Calculated properties

compound	case	method	remark	result
amorphous indium gallium zinc oxide with an atomic ratio of In:Ga:Zn = 2:1:1	O atom (bonded to 1 In, 2 Ga and 1 Zn; to 1 In and 2 Ga without the defect; 3.40 Å from the defect) at an O vacancy (charge +2; the missing O was bonded to 2 Ga and 1 Zn; nearest metals Zn at 2.0 Å, Ga at 2.2 Å, Ga at 2.3 Å, Ga at 2.5 Å and Ga at 3.3 Å)	HSE06 on r²SCAN geometries	such values missed their lab check; a learned potential made the glass	nuclear quadrupole coupling constant C_Q of ¹⁷O 3.60 MHz
reaction H2O* + O* → 2 OH* on Si-terminated PtSi(011) (axes b < a < c)	-	harmonic transition-state theory on r²SCAN+rVV10//rev-vdW-DF2	the same calculation in rev-vdW-DF2 missed its lab check on barriers	log10 of the site-normalized backward rate constant in s⁻¹ at unit coverages, 300 °C -8.2